- initially clean Al(100) after adsorption of 18.9 F atoms per nm², reaction HF(g) → F(surface) + 1/2 H2(g), 1.27 nm² cell: RPBE//r²SCAN+rVV10 (remark: r2SCAN+rVV10 missed its lab check; a rebuilt layer, which a real surface needn't reach) cumulative average reaction energy up to this coverage, starting from zero -1.57 eV
- monoclinic hafnium oxide, W_i, charge -1, spin 1/2, about C1 symmetry, nucleus: Hf with 7 O at 2.07 to 2.24 Å, 2.88 Å from the atom with the most spin: r²SCAN on HSE06 geometries N↑ − N↓ in the atom's Voronoi cell 0.022 electrons
- beta-silicon nitride, Cr_Si, neutral, 2 unpaired electrons, averaged over directions: HSE06 (partly with r²SCAN force constants) + T-matrix and Boltzmann transport (remark: the same calculation in r2SCAN missed its lab check; leaves out scattering by the defect's spin or reorientation; this method makes the pure crystal's conductivity far too high) κ_lat(300 K) at a defect concentration of 1×10¹⁷ cm⁻³ 204 W/m·K, lattice thermal conductivity (LTC) with 1 × 10^18 defects/cm^3 at T = 300 K 201 W/m·K, kL (300 K, defect conc. 1e19 cm⁻³) 179 W/m·K, lattice contribution to the thermal conductivity at 300 K with 1 × 10²⁰ defects per cm³ 108 W/m·K, lattice thermal conductivity at 300 K for a defect concentration of 1 × 10²¹ cm⁻³ 45.3 W/m·K
- H-passivated Si(110), reaction GeH3(g) + H* → GeH4(g) (abstraction by a radical) at a surface Si atom, 1.25 nm² cell: HSE06-D3(BJ)//r²SCAN+rVV10 (remark: r2SCAN+rVV10 missed its lab check on barriers; no saddle was found) energetic span δE, max(Ej − Ei) with state j after state i, desorption included 0.25 eV